We ran r²SCAN on r²SCAN+rVV10 geometries on the reaction Si-C + NH3 → Si-NH2 + H-C of one molecule with one Si-C bond in hydrogen-free a-SiOC containing 9 at.% carbon (Si<sub>42</sub>C<sub>10</sub>O<sub>64</sub> cell) (for the bond with the lowest-energy transition state found) (remark: barely checked against measurements; the glass is a bond-switching model; probably about 0.2 eV too low, to judge by coupled cluster on molecules) and found that its activation barrier (from the molecule's lowest state beside the bond) is 0.96 eV.

We ran RPBE on r²SCAN+rVV10 geometries on a shorted metal-ferroelectric-metal structure of Pca2_1 Hf<sub>0.5</sub>Zr<sub>0.5</sub>O<sub>2</sub>(111) with Ti(0001) as top and bottom electrodes (cation-ordered monodomain film of 6 cation layers, hcp Ti electrodes strained to the film lattice, sharp interfaces, P relative to cubic fluorite) (remark: the same calculation in HSE06 missed its lab check; the electrode is strained by up to 7.9%; an electrode reconstructed) and found that its electron barrier (interface that the polarization points away from) is 0.90 eV, its electron barrier (interface that the polarization points toward) is 1.01 eV, its hole barrier (interface that the polarization points away from) is 3.22 eV and its hole barrier (interface that the polarization points toward) is 3.11 eV.